We ran r2SCAN meta-GGA on A15 Nb3Ge [Pm-3n] (no spin) and found that its formation enthalpy is -0.33 eV atom⁻¹.
When Nb2MoO6 [P63/mcm] is calculated with r2SCAN meta-GGA, the net magnetization is 0.44 Bohr magnetons per atom.
We ran G0W0 from r²SCAN on CuBi [P21/c] (start: r²SCAN) and found that its quasiparticle renormalization factor Z at EF from G₀W₀ on top of r²SCAN is 0.73, its reduction in band dispersion at EF by G₀W₀ corrections to r²SCAN is 4 % and its occupied band width W_occ (G0W0 starting from r²SCAN) is 13.73 eV.
When Mn(SCN)2(1 1 1) [C2/m] is calculated with r²SCAN+rVV10, the γ_surf is 0.20 J/m².
We ran r²SCAN+U on Li2Mn3GeO6 [P31m] and found that its maximum local magnetic moment is 3.95 Bohr magnetons, its volume magnetization μ0M is 0.00 T and its energy of the lowest non-ferromagnetic order relative to the ferromagnetic state is -118 meV per magnetic atom.
We ran r2SCAN meta-GGA on Ga2SiO5 [Pnnm] and found that its mean atomic volume is 11.6 Å^3/atom.
When VCo3Pd2 [P-62m] (double counting: fixed, bands: pbesol, kelvin: 600) is calculated with PBEsol+DMFT at 600 K with a fixed double counting, paramagnetic, the band gap of the paramagnetic state from DMFT is 0.0 eV, the DMFT mass enhancement is 2.19, the coefficient of the T-linear electronic heat capacity per formula unit in DMFT is 47.2 mJ/(mol K²), the max. long-lived local moment mz (DMFT, PM phase) is 0.77 Bohr magnetons and the maximum instantaneous local moment along a single axis (DMFT) is 1.97 Bohr magnetons.
We ran r2SCAN meta-GGA on Hf5TiN5(2 0 1) [C2/m] and found that its electron work function is 2.74 eV.
We ran r²SCANh on W2O5Br2 [C2/m] and found that its calculated band gap is 2.41 eV.
When Zr2VCrAs2(0 1 1) [Pmc21] is calculated with r2SCAN meta-GGA, the γ_surf is 1.83 J/m².
When Cs3Au3Bi2(0 1 0) [Cmce] is calculated with r2SCAN meta-GGA, the ionization energy is 1.76 eV.
We ran r2SCAN meta-GGA on FeGa [Pnma] (remark: the magnetic order is undecided) and found that its maximum local magnetic moment is 2.64 Bohr magnetons, its volume magnetization μ0M is 1.10 T, its Fermi-level spin polarization magnitude is 47 % and its energy of the lowest non-ferromagnetic order relative to the ferromagnetic state is 1 meV per magnetic atom.
We ran r2SCAN meta-GGA on BaFeCoAs2 [I-4m2] and found that its mean atomic volume is 20.8 Å^3/atom.
Experimentally, Bi2O3 (monoclinic, P21/c) has a formation enthalpy of -574 kJ/mol (298 K). We ran r2SCAN meta-GGA on Bi2O3 [R3] and found that its formation enthalpy is -1.12 eV atom⁻¹.
We ran r²SCAN+rVV10 on AuInMoS4 [P2] and found that its mean atomic volume is 21.2 Å^3/atom.
We ran r²SCAN+U on Zn2Ni2O5 [Cm] (remark: the magnetic order is undecided) and found that its net magnetization is 0.22 Bohr magnetons per atom.